Relaxed structures from a DFT study of these cases:
- a layer of atomic H on the stepped Rh(211) surface; 9.9 H atoms/nm²
- subsurface interstitial H under the stepped Rh(211) surface
- inward diffusion of H at the stepped Rh(211) surface
- outward diffusion of H at the stepped Rh(211) surface
- the transition state for diffusion of H into the stepped Rh(211) surface

They can include metastable forms, forms that only their symmetry keeps from distorting, and reference structures, such as a clean host or a free molecule. Many lattices were held, and may come from another functional. Learned potentials proposed many of the starting structures, and made any amorphous part.

A slab (7 H and 56 Rh atoms), relaxed in rev-vdW-DF2 with the first 16 atoms held:
63
Lattice="8.5123 0 0 -1.7025 8.3403 0 0 0 23.6" pbc="T T F"
Rh 4.256 1.738 5.5
Rh 5.959 3.823 5.5
Rh -0.851 5.908 5.5
Rh 0.851 7.993 5.5
Rh 6.81 1.39 6.277
Rh 0 3.475 6.277
Rh 1.702 5.56 6.277
Rh 3.405 7.645 6.277
Rh 0.851 1.042 7.054
Rh 2.554 3.128 7.054
Rh 4.256 5.213 7.054
Rh 5.959 7.298 7.054
Rh 3.405 0.695 7.831
Rh 5.107 2.78 7.831
Rh 6.81 4.865 7.831
Rh 0 6.95 7.831
Rh 5.976 0.334 8.575
Rh 7.678 2.421 8.578
Rh 0.866 4.506 8.58
Rh 2.569 6.589 8.578
Rh 1.713 2.078 9.373
Rh 3.414 4.161 9.373
Rh 5.118 6.247 9.367
Rh -1.692 8.332 9.367
Rh 4.263 1.732 10.139
Rh 5.963 3.816 10.144
Rh -0.847 5.904 10.149
Rh 0.858 7.99 10.144
Rh 6.813 1.387 10.887
Rh 0.002 3.473 10.891
Rh 1.705 5.558 10.891
Rh 3.409 7.643 10.887
Rh 0.853 1.043 11.686
Rh 2.553 3.128 11.692
Rh 4.256 5.212 11.686
Rh 5.961 7.296 11.684
Rh 3.401 0.699 12.458
Rh 5.103 2.783 12.458
Rh 6.806 4.87 12.464
Rh -0.005 6.953 12.464
Rh 5.983 0.327 13.207
Rh 7.683 2.417 13.211
Rh 0.863 4.508 13.215
Rh 2.573 6.585 13.211
Rh 8.506 0.017 14.052
Rh 1.696 2.075 14.06
Rh 3.414 4.179 14.06
Rh 5.09 6.258 14.052
Rh 4.274 1.723 14.762
Rh 5.953 3.808 14.773
Rh -0.857 5.913 14.814
Rh 0.864 8.001 14.773
H 2.897 2.848 15.23
Rh 6.782 1.416 15.492
Rh -0.026 3.49 15.494
H 5.984 5.516 15.479
Rh 1.683 5.583 15.494
H -0.803 7.63 15.479
Rh 3.374 7.668 15.492
H 6.259 0.102 16.548
H 7.996 2.156 16.538
H 2.892 6.33 16.538
H 1.121 4.298 16.563

A slab (7 H and 56 Rh atoms), relaxed in rev-vdW-DF2 with the first 16 atoms held:
63
Lattice="8.5123 0 0 -1.7025 8.3403 0 0 0 23.6" pbc="T T F"
Rh 4.256 1.738 5.5
Rh 5.959 3.823 5.5
Rh -0.851 5.908 5.5
Rh 0.851 7.993 5.5
Rh 6.81 1.39 6.277
Rh 0 3.475 6.277
Rh 1.702 5.56 6.277
Rh 3.405 7.645 6.277
Rh 0.851 1.042 7.054
Rh 2.554 3.128 7.054
Rh 4.256 5.213 7.054
Rh 5.959 7.298 7.054
Rh 3.405 0.695 7.831
Rh 5.107 2.78 7.831
Rh 6.81 4.865 7.831
Rh 0 6.95 7.831
Rh 5.973 0.335 8.58
Rh 7.677 2.418 8.577
Rh 0.868 4.505 8.577
Rh 2.569 6.591 8.58
Rh 1.712 2.077 9.364
Rh 3.416 4.163 9.368
Rh 5.117 6.247 9.378
Rh -1.693 8.331 9.368
Rh 4.262 1.734 10.145
Rh 5.966 3.82 10.142
Rh -0.847 5.901 10.142
Rh 0.856 7.988 10.145
Rh 6.813 1.388 10.889
Rh 0.004 3.472 10.888
Rh 1.705 5.558 10.889
Rh 3.408 7.643 10.895
Rh 0.853 1.04 11.681
Rh 2.556 3.126 11.681
Rh 4.255 5.215 11.693
Rh 5.956 7.299 11.693
Rh 3.399 0.7 12.463
Rh 5.103 2.786 12.458
Rh 6.804 4.87 12.464
Rh -0.006 6.954 12.457
Rh 5.97 0.335 13.218
Rh 7.685 2.413 13.207
Rh 0.876 4.499 13.207
Rh 2.568 6.594 13.218
Rh 0.011 0.013 14.052
Rh 1.691 2.094 14.057
Rh 3.395 4.156 14.052
Rh 5.101 6.26 14.096
Rh 4.258 1.752 14.774
Rh 5.973 3.793 14.767
Rh -0.82 5.899 14.767
Rh 0.838 7.988 14.774
H 4.579 4.91 15.235
H 6.32 7.042 15.235
H 2.587 1.363 15.475
Rh 6.775 1.419 15.494
Rh -0.028 3.498 15.491
Rh 1.667 5.588 15.494
Rh 3.361 7.681 15.503
H 7.986 2.169 16.54
H 1.174 4.253 16.54
H 6.203 0.143 16.577
H 2.803 6.404 16.577

A slab (7 H and 56 Rh atoms), relaxed in rev-vdW-DF2 with the first 16 atoms held:
63
Lattice="8.5123 0 0 -1.7025 8.3403 0 0 0 23.6" pbc="T T F"
Rh 4.256 1.738 5.5
Rh 5.959 3.823 5.5
Rh -0.851 5.908 5.5
Rh 0.851 7.993 5.5
Rh 6.81 1.39 6.277
Rh 0 3.475 6.277
Rh 1.702 5.56 6.277
Rh 3.405 7.645 6.277
Rh 0.851 1.042 7.054
Rh 2.554 3.128 7.054
Rh 4.256 5.213 7.054
Rh 5.959 7.298 7.054
Rh 3.405 0.695 7.831
Rh 5.107 2.78 7.831
Rh 6.81 4.865 7.831
Rh 0 6.95 7.831
Rh 5.974 0.335 8.579
Rh 7.677 2.421 8.578
Rh 0.867 4.505 8.58
Rh 2.568 6.59 8.578
Rh 1.712 2.077 9.373
Rh 3.415 4.162 9.373
Rh 5.116 6.247 9.366
Rh -1.693 8.334 9.366
Rh 4.261 1.733 10.145
Rh 5.964 3.818 10.143
Rh -0.845 5.903 10.143
Rh 0.857 7.989 10.143
Rh 6.813 1.388 10.893
Rh 0.003 3.473 10.894
Rh 1.705 5.558 10.894
Rh 3.407 7.643 10.893
Rh 0.851 1.043 11.688
Rh 2.551 3.13 11.694
Rh 4.255 5.212 11.688
Rh 5.961 7.295 11.677
Rh 3.398 0.702 12.463
Rh 5.099 2.785 12.463
Rh 6.801 4.868 12.458
Rh -0.005 6.958 12.458
Rh 5.982 0.328 13.206
Rh 7.678 2.42 13.212
Rh 0.864 4.508 13.22
Rh 2.57 6.588 13.212
Rh 1.692 2.087 14.087
Rh 3.401 4.18 14.087
Rh 5.127 6.275 14.058
Rh 6.795 8.317 14.058
Rh -0.861 5.916 14.741
Rh 4.284 1.715 14.771
Rh 5.98 3.82 14.767
Rh 0.858 7.972 14.767
H 1.164 0.743 15.235
H 2.893 2.851 15.239
H 4.612 4.966 15.236
Rh 6.774 1.414 15.492
Rh -0.054 3.526 15.502
Rh 1.642 5.603 15.502
Rh 3.374 7.676 15.492
H 6.32 0.052 16.52
H 7.907 2.239 16.569
H 1.077 4.334 16.589
H 2.791 6.402 16.57

A slab (7 H and 56 Rh atoms), relaxed in rev-vdW-DF2 with the first 16 atoms held:
63
Lattice="8.5123 0 0 -1.7025 8.3403 0 0 0 23.6" pbc="T T F"
Rh 4.256 1.738 5.5
Rh 5.959 3.823 5.5
Rh -0.851 5.908 5.5
Rh 0.851 7.993 5.5
Rh 6.81 1.39 6.277
Rh 0 3.475 6.277
Rh 1.702 5.56 6.277
Rh 3.405 7.645 6.277
Rh 0.851 1.042 7.054
Rh 2.554 3.128 7.054
Rh 4.256 5.213 7.054
Rh 5.959 7.298 7.054
Rh 3.405 0.695 7.831
Rh 5.107 2.78 7.831
Rh 6.81 4.865 7.831
Rh 0 6.95 7.831
Rh 5.976 0.334 8.576
Rh 7.677 2.42 8.579
Rh 0.865 4.506 8.578
Rh 2.569 6.59 8.577
Rh 1.714 2.078 9.371
Rh 3.416 4.16 9.373
Rh 5.118 6.245 9.365
Rh -1.692 8.332 9.37
Rh 4.263 1.73 10.14
Rh 5.965 3.816 10.145
Rh -0.846 5.903 10.147
Rh 0.86 7.99 10.143
Rh 6.812 1.387 10.892
Rh 0.004 3.472 10.892
Rh 1.706 5.558 10.883
Rh 3.41 7.641 10.887
Rh 0.851 1.046 11.687
Rh 2.549 3.131 11.692
Rh 4.253 5.214 11.686
Rh 5.958 7.297 11.686
Rh 3.403 0.704 12.46
Rh 5.102 2.783 12.461
Rh 6.801 4.868 12.464
Rh -0.007 6.954 12.457
Rh 5.983 0.331 13.219
Rh 7.68 2.416 13.223
Rh 0.863 4.508 13.215
Rh 2.573 6.586 13.212
Rh 1.689 2.067 14.068
Rh 3.416 4.177 14.053
Rh 5.093 6.268 14.058
Rh -1.664 8.321 14.058
Rh 0.858 7.984 14.74
Rh 4.275 1.726 14.767
Rh 5.952 3.81 14.776
Rh -0.839 5.918 14.772
H 2.897 2.855 15.229
Rh 6.801 1.403 15.517
Rh -0.025 3.508 15.498
H 5.989 5.529 15.465
Rh 1.668 5.596 15.494
Rh 3.355 7.667 15.497
H 8.151 0.305 15.727
H 6.021 0.285 16.627
H 7.765 2.359 16.631
H 1.08 4.343 16.589
H 2.842 6.362 16.567

A slab (7 H and 56 Rh atoms), relaxed in rev-vdW-DF2 with the first 16 atoms held:
63
Lattice="8.5123 0 0 -1.7025 8.3403 0 0 0 23.6" pbc="T T F"
Rh 4.256 1.738 5.5
Rh 5.959 3.823 5.5
Rh -0.851 5.908 5.5
Rh 0.851 7.993 5.5
Rh 6.81 1.39 6.277
Rh 0 3.475 6.277
Rh 1.702 5.56 6.277
Rh 3.405 7.645 6.277
Rh 0.851 1.042 7.054
Rh 2.554 3.128 7.054
Rh 4.256 5.213 7.054
Rh 5.959 7.298 7.054
Rh 3.405 0.695 7.831
Rh 5.107 2.78 7.831
Rh 6.81 4.865 7.831
Rh 0 6.95 7.831
Rh 5.974 0.335 8.578
Rh 7.676 2.42 8.578
Rh 0.868 4.504 8.577
Rh 2.571 6.589 8.576
Rh 1.712 2.077 9.372
Rh 3.416 4.161 9.369
Rh 5.118 6.247 9.372
Rh -1.693 8.332 9.368
Rh 4.26 1.732 10.147
Rh 5.965 3.82 10.147
Rh -0.845 5.902 10.141
Rh 0.858 7.988 10.141
Rh 6.812 1.389 10.889
Rh 0.004 3.472 10.889
Rh 1.706 5.557 10.885
Rh 3.408 7.642 10.889
Rh 0.853 1.04 11.685
Rh 2.554 3.127 11.689
Rh 4.257 5.212 11.689
Rh 5.961 7.297 11.685
Rh 3.404 0.7 12.464
Rh 5.104 2.783 12.466
Rh 6.805 4.866 12.464
Rh -0.002 6.952 12.451
Rh 5.978 0.332 13.208
Rh 7.681 2.417 13.208
Rh 0.871 4.5 13.212
Rh 2.575 6.587 13.212
Rh 3.392 4.181 14.045
Rh -1.694 8.333 14.029
Rh 1.682 2.083 14.058
Rh 5.105 6.276 14.058
Rh 4.257 1.73 14.813
Rh 5.966 3.823 14.814
Rh -0.836 5.931 14.768
Rh 0.831 7.973 14.768
H 2.588 1.341 15.481
Rh 6.808 1.392 15.485
H 4.299 3.44 15.48
Rh -0.015 3.489 15.493
H 6.014 5.536 15.481
Rh 1.67 5.586 15.493
Rh 3.388 7.657 15.493
H 6.322 0.043 16.52
H 8.032 2.138 16.519
H 1.168 4.263 16.546
H 2.866 6.344 16.546

A slab (7 H and 56 Rh atoms), relaxed in rev-vdW-DF2 with the first 16 atoms held:
63
Lattice="8.5123 0 0 -1.7025 8.3403 0 0 0 23.6" pbc="T T F"
Rh 4.256 1.738 5.5
Rh 5.959 3.823 5.5
Rh -0.851 5.908 5.5
Rh 0.851 7.993 5.5
Rh 6.81 1.39 6.277
Rh 0 3.475 6.277
Rh 1.702 5.56 6.277
Rh 3.405 7.645 6.277
Rh 0.851 1.042 7.054
Rh 2.554 3.128 7.054
Rh 4.256 5.213 7.054
Rh 5.959 7.298 7.054
Rh 3.405 0.695 7.831
Rh 5.107 2.78 7.831
Rh 6.81 4.865 7.831
Rh 0 6.95 7.831
Rh 5.975 0.334 8.578
Rh 7.678 2.421 8.58
Rh 0.866 4.505 8.58
Rh 2.57 6.587 8.578
Rh 1.713 2.077 9.376
Rh 3.414 4.16 9.373
Rh 5.118 6.246 9.371
Rh -1.691 8.332 9.367
Rh 4.264 1.73 10.145
Rh 5.963 3.816 10.142
Rh -0.845 5.902 10.144
Rh 0.862 7.99 10.137
Rh 6.815 1.389 10.891
Rh 0.002 3.474 10.894
Rh 1.704 5.559 10.891
Rh 3.409 7.64 10.891
Rh 0.853 1.042 11.684
Rh 2.552 3.129 11.694
Rh 4.254 5.212 11.687
Rh 5.963 7.296 11.684
Rh 3.403 0.696 12.461
Rh 5.107 2.783 12.46
Rh 6.805 4.867 12.464
Rh -0.003 6.951 12.453
Rh 5.987 0.324 13.205
Rh 7.688 2.42 13.218
Rh 0.862 4.509 13.216
Rh 2.569 6.581 13.22
Rh 0.02 -0.001 14.033
Rh 3.415 4.172 14.046
Rh 1.692 2.061 14.059
Rh 5.093 6.263 14.054
Rh 0.844 7.997 14.733
Rh 4.285 1.714 14.765
Rh 5.948 3.8 14.772
Rh -0.876 5.954 14.793
H 2.918 2.82 15.214
Rh 6.798 1.401 15.483
Rh -0.007 3.475 15.524
H 5.981 5.528 15.472
Rh 1.693 5.579 15.524
Rh 3.371 7.665 15.491
H -0.025 5.286 16.189
H 1.467 4.02 16.34
H 6.289 0.068 16.527
H -0.419 2.062 16.486
H 2.928 6.323 16.54

A slab (7 H and 56 Rh atoms), relaxed in rev-vdW-DF2 with the first 16 atoms held:
63
Lattice="8.5123 0 0 -1.7025 8.3403 0 0 0 23.6" pbc="T T F"
Rh 4.256 1.738 5.5
Rh 5.959 3.823 5.5
Rh -0.851 5.908 5.5
Rh 0.851 7.993 5.5
Rh 6.81 1.39 6.277
Rh 0 3.475 6.277
Rh 1.702 5.56 6.277
Rh 3.405 7.645 6.277
Rh 0.851 1.042 7.054
Rh 2.554 3.128 7.054
Rh 4.256 5.213 7.054
Rh 5.959 7.298 7.054
Rh 3.405 0.695 7.831
Rh 5.107 2.78 7.831
Rh 6.81 4.865 7.831
Rh 0 6.95 7.831
Rh 5.976 0.334 8.576
Rh 7.678 2.42 8.579
Rh 0.866 4.504 8.577
Rh 2.569 6.589 8.578
Rh 1.712 2.076 9.376
Rh 3.413 4.16 9.372
Rh 5.119 6.248 9.371
Rh -1.691 8.333 9.366
Rh 4.261 1.73 10.14
Rh 5.965 3.817 10.141
Rh -0.845 5.904 10.143
Rh 0.86 7.99 10.142
Rh 6.813 1.387 10.893
Rh 0.002 3.471 10.895
Rh 1.703 5.559 10.889
Rh 3.408 7.643 10.89
Rh 0.853 1.041 11.688
Rh 2.546 3.125 11.692
Rh 4.242 5.222 11.671
Rh 5.964 7.302 11.682
Rh 3.404 0.702 12.465
Rh 5.105 2.761 12.455
Rh 6.829 4.87 12.456
Rh -0.004 6.953 12.457
Rh 5.985 0.323 13.214
Rh 7.69 2.412 13.219
Rh 0.865 4.507 13.223
Rh 2.565 6.593 13.224
H 5.048 4.583 13.461
Rh -1.678 8.338 14.039
Rh 1.689 2.052 14.077
Rh 3.363 4.161 14.095
Rh 5.112 6.308 14.113
Rh 0.836 7.99 14.747
Rh 4.276 1.71 14.781
Rh 5.989 3.787 14.847
Rh -0.828 5.939 14.783
H 2.889 2.816 15.26
Rh 6.805 1.391 15.497
Rh -0.008 3.484 15.507
H 6.013 5.518 15.501
Rh 1.657 5.604 15.509
Rh 3.36 7.676 15.509
H 8.017 2.146 16.542
H 6.258 0.084 16.56
H 1.104 4.325 16.589
H 2.827 6.38 16.578

A slab (7 H and 56 Rh atoms), relaxed in rev-vdW-DF2 with the first 16 atoms held:
63
Lattice="8.5123 0 0 -1.7025 8.3403 0 0 0 23.6" pbc="T T F"
Rh 4.256 1.738 5.5
Rh 5.959 3.823 5.5
Rh -0.851 5.908 5.5
Rh 0.851 7.993 5.5
Rh 6.81 1.39 6.277
Rh 0 3.475 6.277
Rh 1.702 5.56 6.277
Rh 3.405 7.645 6.277
Rh 0.851 1.042 7.054
Rh 2.554 3.128 7.054
Rh 4.256 5.213 7.054
Rh 5.959 7.298 7.054
Rh 3.405 0.695 7.831
Rh 5.107 2.78 7.831
Rh 6.81 4.865 7.831
Rh 0 6.95 7.831
Rh 5.977 0.334 8.576
Rh 7.676 2.421 8.58
Rh 0.866 4.505 8.579
Rh 2.571 6.587 8.577
Rh 1.712 2.078 9.377
Rh 3.415 4.161 9.373
Rh 5.119 6.247 9.369
Rh -1.692 8.333 9.367
Rh 4.265 1.737 10.135
Rh 5.964 3.819 10.149
Rh -0.847 5.902 10.147
Rh 0.854 7.984 10.134
Rh 6.811 1.389 10.891
Rh 0.003 3.473 10.893
Rh 1.705 5.559 10.89
Rh 3.414 7.639 10.889
Rh 0.849 1.044 11.69
Rh 2.551 3.134 11.697
Rh 4.253 5.215 11.689
Rh 5.96 7.3 11.685
Rh 3.422 0.683 12.408
Rh 5.101 2.786 12.469
Rh 6.802 4.869 12.466
Rh -0.008 6.952 12.459
Rh 5.985 0.328 13.219
Rh 7.676 2.42 13.216
Rh 0.858 4.515 13.22
Rh 2.575 6.583 13.224
Rh -1.685 8.333 14.038
H 2.99 1.032 14.115
Rh 1.632 2.126 14.1
Rh 3.425 4.187 14.057
Rh 5.101 6.271 14.064
Rh 5.965 3.827 14.788
Rh -0.863 5.922 14.781
Rh 0.809 7.866 14.826
Rh 4.366 1.788 14.862
H 2.916 2.882 15.241
Rh 6.83 1.393 15.506
Rh -0.043 3.505 15.518
H 5.988 5.533 15.495
Rh 1.688 5.559 15.515
Rh 3.383 7.66 15.505
H 6.295 0.06 16.546
H 8.029 2.167 16.559
H 1.075 4.311 16.606
H 2.901 6.329 16.552

A slab (7 H and 56 Rh atoms), relaxed in rev-vdW-DF2 with the first 16 atoms held:
63
Lattice="8.5123 0 0 -1.7025 8.3403 0 0 0 23.6" pbc="T T F"
Rh 4.256 1.738 5.5
Rh 5.959 3.823 5.5
Rh -0.851 5.908 5.5
Rh 0.851 7.993 5.5
Rh 6.81 1.39 6.277
Rh 0 3.475 6.277
Rh 1.702 5.56 6.277
Rh 3.405 7.645 6.277
Rh 0.851 1.042 7.054
Rh 2.554 3.128 7.054
Rh 4.256 5.213 7.054
Rh 5.959 7.298 7.054
Rh 3.405 0.695 7.831
Rh 5.107 2.78 7.831
Rh 6.81 4.865 7.831
Rh 0 6.95 7.831
Rh 5.975 0.333 8.58
Rh 7.678 2.421 8.582
Rh 0.867 4.506 8.579
Rh 2.569 6.588 8.578
Rh 1.713 2.076 9.375
Rh 3.414 4.161 9.376
Rh 5.119 6.246 9.37
Rh -1.69 8.33 9.366
Rh 4.261 1.73 10.138
Rh 5.964 3.819 10.143
Rh -0.846 5.903 10.145
Rh 0.859 7.989 10.141
Rh 6.812 1.387 10.885
Rh 0.003 3.473 10.894
Rh 1.702 5.561 10.889
Rh 3.407 7.642 10.889
Rh 0.851 1.043 11.685
Rh 2.551 3.131 11.695
Rh 4.253 5.213 11.69
Rh 5.959 7.298 11.683
Rh 5.118 2.77 12.447
Rh 3.397 0.703 12.467
Rh 6.8 4.873 12.47
Rh -0.008 6.957 12.456
Rh 5.987 0.324 13.214
Rh 7.688 2.413 13.219
Rh 0.824 4.498 13.212
Rh 2.575 6.625 13.211
Rh 0.012 0.001 14.037
Rh 3.499 4.115 14.039
Rh 1.684 2.067 14.081
Rh 5.094 6.271 14.069
H 2.14 5.192 14.306
Rh 0.817 8.005 14.744
Rh 4.294 1.709 14.77
Rh 5.979 3.796 14.782
Rh -0.868 5.949 14.777
H 2.887 2.805 15.235
Rh 6.807 1.395 15.493
Rh -0.034 3.491 15.52
H 5.978 5.511 15.477
Rh 3.367 7.68 15.518
Rh 1.536 5.704 15.756
H 6.265 0.086 16.561
H 8.012 2.154 16.553
H 0.894 4.355 16.718
H 2.758 6.564 16.714

A slab (7 H and 56 Rh atoms), relaxed in rev-vdW-DF2 with the first 16 atoms held:
63
Lattice="8.5123 0 0 -1.7025 8.3403 0 0 0 23.6" pbc="T T F"
Rh 4.256 1.738 5.5
Rh 5.959 3.823 5.5
Rh -0.851 5.908 5.5
Rh 0.851 7.993 5.5
Rh 6.81 1.39 6.277
Rh 0 3.475 6.277
Rh 1.702 5.56 6.277
Rh 3.405 7.645 6.277
Rh 0.851 1.042 7.054
Rh 2.554 3.128 7.054
Rh 4.256 5.213 7.054
Rh 5.959 7.298 7.054
Rh 3.405 0.695 7.831
Rh 5.107 2.78 7.831
Rh 6.81 4.865 7.831
Rh 0 6.95 7.831
Rh 5.973 0.333 8.576
Rh 7.681 2.417 8.571
Rh 0.867 4.507 8.578
Rh 2.57 6.588 8.579
Rh 1.714 2.074 9.379
Rh 3.411 4.161 9.377
Rh 5.117 6.25 9.374
Rh -1.689 8.332 9.369
Rh 4.254 1.725 10.14
Rh 5.947 3.831 10.122
Rh -0.842 5.912 10.144
Rh 0.862 7.987 10.145
Rh 6.813 1.355 10.884
Rh 0.035 3.479 10.887
Rh 1.706 5.561 10.895
Rh 3.407 7.64 10.895
Rh 0.863 1.033 11.695
Rh 2.551 3.129 11.704
H 6.807 3.13 11.709
Rh 4.247 5.219 11.698
Rh 5.962 7.297 11.693
Rh 3.405 0.696 12.471
Rh 5.07 2.777 12.491
Rh 6.804 4.9 12.496
Rh 0 6.952 12.464
Rh 5.982 0.316 13.228
Rh 0.873 4.511 13.238
Rh 2.575 6.584 13.23
Rh 7.705 2.4 13.259
Rh -1.68 8.333 14.05
Rh 1.697 2.057 14.088
Rh 3.416 4.178 14.074
Rh 5.101 6.264 14.08
Rh 4.279 1.717 14.787
Rh 5.958 3.809 14.813
Rh -0.84 5.934 14.792
Rh 0.843 7.983 14.755
H 2.897 2.842 15.247
Rh 6.796 1.398 15.508
Rh -0.02 3.492 15.516
H 5.998 5.522 15.497
Rh 1.667 5.598 15.514
Rh 3.37 7.667 15.513
H 6.239 0.103 16.579
H 7.999 2.162 16.559
H 1.079 4.341 16.605
H 2.841 6.369 16.584

A slab (7 H and 56 Rh atoms), relaxed in rev-vdW-DF2 with the first 16 atoms held:
63
Lattice="8.5123 0 0 -1.7025 8.3403 0 0 0 23.6" pbc="T T F"
Rh 4.256 1.738 5.5
Rh 5.959 3.823 5.5
Rh -0.851 5.908 5.5
Rh 0.851 7.993 5.5
Rh 6.81 1.39 6.277
Rh 0 3.475 6.277
Rh 1.702 5.56 6.277
Rh 3.405 7.645 6.277
Rh 0.851 1.042 7.054
Rh 2.554 3.128 7.054
Rh 4.256 5.213 7.054
Rh 5.959 7.298 7.054
Rh 3.405 0.695 7.831
Rh 5.107 2.78 7.831
Rh 6.81 4.865 7.831
Rh 0 6.95 7.831
Rh 5.979 0.332 8.577
Rh 7.68 2.417 8.579
Rh 0.867 4.505 8.584
Rh 2.571 6.587 8.583
Rh 1.7 2.081 9.382
Rh 3.411 4.164 9.38
Rh 5.113 6.259 9.376
Rh -1.68 8.323 9.364
Rh 4.195 1.693 10.114
Rh 5.988 3.89 10.119
Rh -0.834 5.908 10.155
Rh 0.857 7.977 10.151
Rh 6.886 1.328 10.902
Rh 0.009 3.474 10.909
Rh 1.709 5.556 10.903
Rh 3.409 7.637 10.904
H 5.536 2.427 10.971
Rh 0.868 1.04 11.707
Rh 2.549 3.135 11.716
Rh 4.25 5.216 11.708
Rh 5.967 7.282 11.706
Rh 3.406 0.694 12.483
Rh 6.812 4.868 12.488
Rh -0.001 6.951 12.471
Rh 5.071 2.812 12.595
Rh 5.985 0.321 13.236
Rh 7.691 2.416 13.239
Rh 0.864 4.508 13.24
Rh 2.574 6.585 13.237
Rh 1.692 2.055 14.093
Rh 3.401 4.188 14.101
Rh 5.105 6.266 14.085
Rh -1.682 8.337 14.056
Rh 4.265 1.71 14.822
Rh 5.971 3.82 14.834
Rh -0.841 5.937 14.795
Rh 0.838 7.982 14.764
H 2.891 2.845 15.266
Rh 6.797 1.404 15.509
Rh -0.02 3.492 15.519
H 5.992 5.544 15.506
Rh 1.662 5.6 15.525
Rh 3.371 7.664 15.518
H 6.265 0.088 16.566
H 8.016 2.148 16.554
H 1.083 4.336 16.609
H 2.843 6.362 16.589

A slab (7 H and 56 Rh atoms), relaxed in rev-vdW-DF2 with the first 16 atoms held:
63
Lattice="8.5123 0 0 -1.7025 8.3403 0 0 0 23.6" pbc="T T F"
Rh 4.256 1.738 5.5
Rh 5.959 3.823 5.5
Rh -0.851 5.908 5.5
Rh 0.851 7.993 5.5
Rh 6.81 1.39 6.277
Rh 0 3.475 6.277
Rh 1.702 5.56 6.277
Rh 3.405 7.645 6.277
Rh 0.851 1.042 7.054
Rh 2.554 3.128 7.054
Rh 4.256 5.213 7.054
Rh 5.959 7.298 7.054
Rh 3.405 0.695 7.831
Rh 5.107 2.78 7.831
Rh 6.81 4.865 7.831
Rh 0 6.95 7.831
Rh 5.979 0.331 8.569
Rh 7.677 2.423 8.579
Rh 0.867 4.505 8.58
Rh 2.568 6.587 8.577
Rh 1.71 2.078 9.38
Rh 3.414 4.163 9.377
Rh 5.122 6.247 9.373
Rh -1.691 8.329 9.369
Rh 4.245 1.744 10.118
Rh 5.968 3.827 10.146
Rh -0.843 5.901 10.148
Rh 0.852 7.984 10.14
Rh 6.844 1.394 10.884
Rh 0.004 3.476 10.899
Rh 1.703 5.557 10.895
Rh 3.41 7.609 10.883
Rh 0.852 1.041 11.695
H 5.106 1.043 11.706
Rh 2.544 3.136 11.705
Rh 4.255 5.213 11.698
Rh 5.972 7.288 11.694
Rh 3.371 0.695 12.492
Rh 5.103 2.816 12.492
Rh 6.809 4.868 12.475
Rh -0.002 6.948 12.464
Rh 7.694 2.42 13.232
Rh 0.865 4.506 13.233
Rh 2.573 6.574 13.234
Rh 6.004 0.309 13.255
Rh -1.678 8.335 14.05
Rh 1.692 2.061 14.089
Rh 3.415 4.176 14.074
Rh 5.105 6.26 14.079
Rh 4.275 1.722 14.801
Rh 5.964 3.806 14.798
Rh -0.84 5.931 14.787
Rh 0.839 7.981 14.761
H 2.894 2.843 15.252
Rh 6.801 1.405 15.507
Rh -0.022 3.491 15.515
H 6 5.522 15.49
Rh 1.665 5.595 15.514
Rh 3.37 7.664 15.514
H 6.251 0.1 16.568
H 7.999 2.169 16.566
H 1.081 4.333 16.603
H 2.834 6.369 16.587

A slab (7 H and 56 Rh atoms), relaxed in rev-vdW-DF2 with the first 16 atoms held:
63
Lattice="8.5123 0 0 -1.7025 8.3403 0 0 0 23.6" pbc="T T F"
Rh 4.256 1.738 5.5
Rh 5.959 3.823 5.5
Rh -0.851 5.908 5.5
Rh 0.851 7.993 5.5
Rh 6.81 1.39 6.277
Rh 0 3.475 6.277
Rh 1.702 5.56 6.277
Rh 3.405 7.645 6.277
Rh 0.851 1.042 7.054
Rh 2.554 3.128 7.054
Rh 4.256 5.213 7.054
Rh 5.959 7.298 7.054
Rh 3.405 0.695 7.831
Rh 5.107 2.78 7.831
Rh 6.81 4.865 7.831
Rh 0 6.95 7.831
Rh 5.975 0.335 8.577
Rh 7.678 2.419 8.58
Rh 0.867 4.505 8.577
Rh 2.569 6.591 8.58
Rh 1.713 2.077 9.371
Rh 3.413 4.161 9.37
Rh 5.118 6.249 9.37
Rh -1.692 8.331 9.371
Rh 4.261 1.732 10.14
Rh 5.966 3.817 10.139
Rh -0.845 5.904 10.14
Rh 0.857 7.988 10.145
Rh 6.814 1.389 10.892
Rh 0.002 3.472 10.892
Rh 1.703 5.559 10.892
Rh 3.406 7.645 10.892
Rh 0.852 1.042 11.69
Rh 2.548 3.124 11.687
Rh 4.242 5.225 11.669
Rh 5.961 7.305 11.687
Rh 3.401 0.702 12.465
Rh 5.103 2.759 12.453
Rh 6.83 4.874 12.453
Rh -0.007 6.953 12.465
Rh 5.978 0.332 13.217
Rh 7.689 2.41 13.219
Rh 0.871 4.502 13.217
Rh 2.564 6.595 13.223
H 5.046 4.567 13.447
Rh 0.026 0.014 14.069
Rh 1.694 2.057 14.069
Rh 3.374 4.166 14.1
Rh 5.105 6.286 14.1
Rh 4.269 1.713 14.782
Rh 6.003 3.786 14.814
Rh -0.825 5.9 14.782
Rh 0.851 7.993 14.754
H 2.888 2.828 15.262
H 6.319 7.03 15.262
Rh 6.79 1.407 15.506
Rh -0.02 3.491 15.506
Rh 1.664 5.604 15.509
Rh 3.354 7.675 15.509
H 8.008 2.149 16.548
H 6.185 0.15 16.591
H 1.09 4.335 16.591
H 2.847 6.363 16.576
